According to WC, rhombohedral Li2 O6 Sb1 Ta1 (space group R-3) has a reciprocal of the direction-averaged inverse hole effective mass of 2.221 m_e.
According to PBE, ScCuF4 (space group R-3m) (remark: doubtful) has a reciprocal of the direction-averaged inverse hole effective mass of 6.441 m_e.